Simulation summary

rev-vdW-DF2 on r2SCAN+rVV10 geometries predicts that one HCl molecule in methylated silica glass (SiCOH) with equal numbers of methyl groups and Si atoms (simulation cell Si<sub>22</sub>C<sub>22</sub>O<sub>33</sub>H<sub>66</sub>) (lowest-energy site in one cell, centered 2.69 Å from the nearest atom of the pristine glass, shortest contact H–O 1.84 Å) (remark: not checked against measurements; the glass is a bond-switching model) has an incorporation energy E<sub>inc</sub> (free-gas reference, negative means bound) of -0.46 eV.

r2SCAN+rVV10 on rescaled r2SCAN geometries gives the bound H–vacancy pair, with the vacancy on the Ta site, in Ta<sub>2</sub>AlC (tantalum aluminum carbide) (P6<sub>3</sub>/mmc) (H coordinated by 1 Al and 2 Ta, vacancy formation energy included, H referenced to H<sub>2</sub> gas and removed Ta to elemental Ta) (remark: not checked against measurements) a solution energy E<sub>sol</sub> excluding zero-point energy of 3.35 eV and a zero-point-corrected dissolution energy (zero-point term from r²SCAN) of 3.44 eV.